BiSb5Se6Te3, sheet; PBE+D3; theoretical band gap: 0.8 eV
Mn2 Se1 Te1 (space group P4mm, no. 99); rev-vdW-DF2; density of states within about 0.2 eV of the Fermi level: 0.679 states/eV per atom; mean Fermi velocity: 2.655 10⁵ m/s; spin polarisation near the Fermi level: 44.29 %; largest spin moment on one atom: 1.574 μB
Al1 B5 N6 (space group R3, no. 146), carbon on the nitrogen site (CN) (site 2 of 4), sublattice concentration 1/24; PBE0@PBE; theoretical widest gap near the Fermi level: 4.511 eV; theoretical gap between filled and empty levels: 2.125 eV; net spin moment of the cell: 1 μB; largest spin moment on one atom: 0.191 μB
Cs1 La1 S2 (space group R-3m, no. 166), phosphorus on the sulfur site (PS), sublattice concentration 1/14; LAK; net spin moment of the cell: 1 μB; largest spin moment on one atom: 0.326 μB
Al1 Mg1 O5 P1 (space group P21/c, no. 14); MACE-MPA-0 (machine-learned potential); formation energy: -2.9 eV per atom; vs experiment: Al1 Mg1 O5 P1 (phase not stated): formation enthalpy -2394 kJ/mol
C1 N5 Ti6 (space group C2/m, no. 12); optB88-vdW; density of states within about 0.4 eV of the Fermi level: 0.378 states/eV per atom
BaHg (space group Pm-3m), Cd substituting for Hg, 1 in 16; GGA-PBE; density of states within about 0.4 eV of the Fermi level: 0.798 states/eV per atom
In1 S6 Sb3 (space group Cm, no. 8), neutral sulfur antisite on the antimony site (SSb) (site 2 of 3), 30-atom host supercell, chemical potentials taken from the elemental phases; PBE+D4; formation energy: 1.4 eV